Simulation summary

crystal, symmetry, theory, result
Ca2ScRh4As3, "P-4m2, tetragonal", r2SCAN, ΔH_f -0.97 eV/atom
C9H12Cu2N8O3, P-1, r2SCAN+rVV10, C24 0.2 GPa; C25 -1.9 GPa; C26 -12.0 GPa; C34 3.5 GPa; C35 -2.2 GPa; C36 -5.1 GPa
La2CoSe, "Cmcm, orthorhombic", r2SCAN + spin-orbit coupling, orbital magnetic moment of cobalt with spins along the a axis 0.071 μB; Co orbital magnetic moment (spin quantization axis along c) 0.073 μB
Ba2CaNbO6, "Fm-3m, cubic", r2SCAN, magnetic Curie temperature 121 K; MFA critical temperature T_c 169 K; Weiss temperature θ_W 169 K; magnon bandwidth 807 meV
Cr2MoO6, P42/mnm, r2SCAN+U, m_e* 1.40 m0
RbIn2TiBr6, "P-1, triclinic", HSE06, theoretical band gap 2.20 eV
Cs2TlTeSe, P21/m, r2SCAN+rVV10, E_F-referenced center of mass of the occupied Te 5s partial DOS -10.75 eV; occupation n_5p per Te atom 4.6; E_F-referenced center of mass of the occupied Te 5p partial DOS -1.98 eV; occupation n_4p per Se atom 5.0; E_F-referenced center of mass of the occupied Se 4p partial DOS -1.48 eV
SrMg2Ge, "P4/nmm, tetragonal", r2SCAN, mean imaginary dielectric constant ε₂ due to interband transitions at wavelengths of 800 to 2500 nm 15